Simulation summary

## CHF<sub>3</sub>/α-cristobalite SiO<sub>2</sub>(101) with 4.9 F nm⁻², not dissociated, surface concentration 0.61E14 cm-2
r2SCAN+rVV10 results
remark: not checked against measurements
adsorbate binding energy E<sub>b</sub> (more negative = stronger binding): -0.28 eV

## zinc and tungsten co-doped GaN, rocksalt phase, at 25% and 8.33% of the cation sites, respectively, zero pressure, one Ga<sub>32</sub>Zn<sub>12</sub>W<sub>4</sub>N<sub>48</sub> SQS
HSE06 on r2SCAN+rVV10 geometries results
remark: not checked against measurements
valence band offset relative to the wurtzite phase (anion-aligned): -0.76 eV
E<sub>CBM</sub> − E<sub>CBM</sub>(wurtzite), aligned at the anions: 0.16 eV

## CH<sub>3</sub>CCH<sub>2</sub>N(CH<sub>3</sub>)CH<sub>3</sub> on the Al-terminated (10-11) surface of Ni<sub>2</sub>Al<sub>3</sub>
rev-vdW-DF2 results
q<sub>ads</sub> (Bader): -1.49 e
ΔΦ<sub>ads</sub> at an area of 1.21 nm² per adsorbate: -0.55 eV
ω<sub>max</sub> of the adsorbate (harmonic): 3026 cm^-1

## the reaction TiBr4* → TiBr3* + Br* on Si-terminated C54-TiSi2(111) precovered with 8.8 CH3 per nm², 1.36 nm² cell
harmonic transition-state theory on RPBE//rev-vdW-DF2 results
remark: the surface itself rearranges; the layer rearranges into a higher form than its reference, and a lower one may exist; may include a further rebuilding of the surface; may be too fast, as any rise to the separated fragments isn't counted
log10 of the reactive sticking coefficient at 300 °C, neglecting site blocking by the layer: -27.0

## Li substituting for Ru in amorphous Ru<sub>70</sub>Ta<sub>30</sub>, averaged over sites
DFT-r2SCAN results
remark: not checked against measurements; a learned potential made the glass; only 2 sites gave a value; sites were chosen for an easy hop of the host's atom
binding energy with an adjacent ruthenium vacancy, positive when binding is favorable: 0.03 eV
migration energy for exchange with a neighbouring Ru vacancy: 0.11 eV

## gaseous Ti(NMe2)3(OSiH3), name: tris(dimethylamido)(siloxo)titanium
binary-encounter-Bethe (BEB) theory on Hartree-Fock orbitals with an ωB97M-V threshold results
remark: not checked against measurements
σ<sub>ion</sub> (total, electron impact, 8 eV): 0.0188 Å²
σ<sub>ion</sub> (total, electron impact, 10 eV): 0.878 Å²
σ<sub>ion</sub> (total, electron impact, 12 eV): 1.89 Å²
σ<sub>ion</sub> (total, electron impact, 15 eV): 4.42 Å²
σ<sub>ion</sub> (total, electron impact, 20 eV): 11.0 Å²
σ<sub>ion</sub> (total, electron impact, 30 eV): 21.2 Å²

## •N≡Si2Al dangling bond with an added H, near the interface of Si<sub>3</sub>N<sub>4</sub> on polar-face Al<sub>0.25</sub>Ga<sub>0.75</sub>N, interface 1, a-Si<sub>3</sub>N<sub>4</sub> on the metal face of Al<sub>0.25</sub>Ga<sub>0.75</sub>N(0001), 1.1 Å into the Si<sub>3</sub>N<sub>4</sub>
DFT-HSE06 results
remark: one site in one model; a lower structure may be missing; not checked against measurements
binding energy of H relative to an interstitial H 5.7 Å into the amorphous Si<sub>3</sub>N<sub>4</sub>, E<sub>F</sub> at the Al<sub>0.25</sub>Ga<sub>0.75</sub>N midgap (positive = bound): 1.23 eV

## amorphous In-Ga-O with In:Ga = 1:2, O atom (of those within 4 Å) whose 1s level changes most at an O vacancy (charge +2)
LAK ΔSCF on r2SCAN geometries results
remark: not checked against measurements; a learned potential made the glass; without the cell's charged background, about 0.2 eV higher per unit of positive charge; some sites include a lasting rearrangement of the glass
ΔE<sub>B</sub>(O 1s) relative to the O average in the defect-free film (mean of 37 sites): 0.39 eV
XPS binding-energy shift of O 1s from the oxygen average in the defect-free film (lowest value among 37 sites): -0.58 eV
maximum ΔE<sub>B</sub>(O 1s) over 37 sites, referenced to the mean for O in the defect-free film: 1.18 eV
average O 1s binding energy shift of the 8 O atoms coordinated by 3 Ga, with respect to the O average in the defect-free film: 0.75 eV
ΔE<sub>B</sub>(O 1s) averaged over the 5 sites with a first coordination shell of 2 In and 1 Ga, measured from the mean O value in the film without defects: -0.02 eV
ΔE<sub>B</sub>(O 1s) averaged over the 6 sites with a first coordination shell of 2 In and 2 Ga, measured from the mean O value in the film without defects: 0.45 eV

## amorphous In-Ga-Zn oxide (In:Ga:Zn = 10:1:1), Zn atom (bonded to 4 O; 3.92 Å from the defect) at an O vacancy with one H 2.5 Å away (charge -1; as H on metal; the missing O was bonded to 2 In and 1 Ga; the metals nearest to the vacant site are In at 1.4 Å, Ga at 1.6 Å, In at 2.2 Å, In at 3.2 Å and In at 3.5 Å)
HSE06 on r2SCAN geometries results
remark: such values missed their lab check; a learned potential made the glass; metals trap two of the electrons, and in HSE06 such forms are almost never as stable as charge +1
⁶⁷Zn NQCC (C_Q): 16.7 MHz

## the aqueous cleavage of the Ga-Sb bond of GaCl2(H2O)-SbH2 (a cluster model of GaSb) by OH⁻, 3 further explicit waters, etchant at 1 mol/L, hydrolysis
ωB97M-V/SMD//B3LYP-D4 results
remark: this method missed its lab check; includes the metal's uptake of water; the metal may hold too few waters
electronic energy of the entrance-channel complex relative to the separated-reactant asymptote: -134.6 kJ/mol
electronic energy of transition state 1 (Ga–Sb → Ga–O exchange) vs. separated reactants: -35.5 kJ/mol
electronic energy of the intermediate relative to the separated reactants (with the bond broken and no new group other than water on the metal): -51.5 kJ/mol
electronic energy of TS2 (H transfer) relative to the separated reactants: -35.0 kJ/mol

## amorphous Ga-Zn-O with Ga:Zn = 2:1, O atom (neighbours Ga at 1.80 Å (which has 4 O), Ga at 1.85 Å (3 O), Zn at 1.91 Å (4 O); 2.83 Å from the defect) at an O vacancy holding two H (charge 0; as two H on metals; the missing O was bonded to 3 Ga; nearest metals Ga at 1.8 Å, Ga at 2.1 Å, Ga at 2.2 Å, Zn at 3.4 Å and Ga at 3.5 Å)
LAK on r2SCAN geometries results
remark: such values missed their lab check; a learned potential made the glass
¹⁷O quadrupole coupling constant (C_Q): 4.13 MHz
η (EFG): 0.39

## a-InGaZnO<sub>4</sub> (6.9 OH/nm²), reaction OH* + EtOH → OEt* + H2O (surface group's replacement), 1.16 nm² supercell
r2SCAN+rVV10 results
remark: one patch of a glass that a learned potential made
TS bond length of the new H-O bond: 1.02 Å
TS bond length of the new Ga-O bond: 1.97 Å
TS bond length of the scissile O-H bond: 1.63 Å
TS bond length of the scissile Ga-O bond: 1.91 Å